SevenNet-0 (machine-learned potential) predicts that a (112̄0)-oriented surface of MnTe (manganese telluride) (P6₃/mmc, hexagonal) (t_film = 4.0 Å) has a surface energy per unit area of 0.15 J m-2.
PET-MAD-S 1.6 (machine-learned potential) gives the (11-20) surface of ScTlSe2 (R-3m) (3.9 Å film) a surface energy per unit area of 0.38 J m-2.
DFT (PBE) gives a (101̄0)-oriented surface of ZnO (zinc oxide) (t_film = 8.4 Å) (remark: doubtful: it includes the strain energy of another functional's geometry) a surface energy per unit area of 0.90 J m-2.
rev-vdW-DF2 predicts that a (100)-oriented surface of tetragonal hafnium oxide (t_film = 5.3 Å) (remark: doubtful: it includes the strain energy of another functional's geometry) has a surface energy per unit area of 2.05 J m-2.